BaTiBi$_3$(10$\bar{1}$0) surface in No. 194, slab thickness = 13.0 Å by BEEF-vdW (remark: doubtful: it includes the strain energy of another functional's geometry) => surface energy 0.28 J/m²
RbNiBr$_3$(11$\bar{2}$0) surface in No. 194, slab thickness = 7.2 Å by GGA-PBEsol (remark: not the ground state) => surface energy 0.13 J/m²
Sr2Pd4As3 in I-4m2, (100) surface, 4.3 Å film by r²SCAN => surface energy 1.08 J/m²
Lu$_2$ZrO$_5$(001) surface in No. 63, slab thickness = 10.7 Å by r²SCAN+D3(BJ)-ATM => surface energy 1.63 J/m²
SrNiSiN(100) surface in No. 129, slab thickness = 3.7 Å by SevenNet-0 (machine-learned potential) => surface energy 0.78 J/m²
YZrGe(100) surface in No. 129, slab thickness = 4.1 Å by HSE (remark: doubtful: it includes the strain energy of another functional's geometry) => surface energy 1.48 J/m²
YZrZn2 in P4/mmm, (110) surface, 9.6 Å film by GGA-PBEsol => surface energy 1.36 J/m²
SrHSBr in P63mc, (11-20) surface, 7.0 Å film by PET-OMAD-S (machine-learned potential) => surface energy 0.33 J/m²
CaHSBr(11$\bar{2}$0) surface in No. 186, slab thickness = 10.8 Å by GGA-PBEsol => surface energy 0.33 J/m²
Ca5Mg4Y in P4/mmm, (101) surface, 7.6 Å film by PET-OMAD-S (machine-learned potential) => surface energy 0.63 J/m²
Mg4RhPd2Au in R-3m, (11-20) surface, 8.9 Å film by PET-OMat-S (machine-learned potential) => surface energy 1.04 J/m²
AgAuPdSn(11$\bar{2}$0) surface in No. 156, slab thickness = 4.6 Å by HSE03 (remark: doubtful: it includes the strain energy of another functional's geometry) => surface energy 0.73 J/m²
Sn$_2$HgBi$_2$(001) surface in No. 2, slab thickness = 23.0 Å by HSE (remark: doubtful: it includes the strain energy of another functional's geometry) => surface energy 0.41 J/m²
CoSb$_2$O$_6$(10$\bar{1}$0) surface in No. 162, slab thickness = 9.0 Å by PBEsol+SOC (remark: not the ground state; doubtful: it includes the strain energy of another functional's geometry) => surface energy 2.15 J/m²
V$_3$CoNi$_2$Si$_3$(11$\bar{2}$0) surface in No. 156, slab thickness = 7.4 Å by r²SCAN+rVV10 => surface energy 2.07 J/m²
Ti$_2$RhC(11$\bar{2}$0) surface in No. 166, slab thickness = 7.4 Å by r²SCAN => surface energy 2.46 J/m²